Computed values

the reaction CH3OH* → CH3O* + H* on Rh(211) precovered with 9.4 CO per nm² (1.07 nm² cell) was studied in RPBE//rev-vdW-DF2 (remark: the layer rearranges into a higher form than its reference, and a lower one may exist; any barrier to entering the layer is left out), where its apparent activation energy relative to the gas-phase reactant equals 1.49 eV.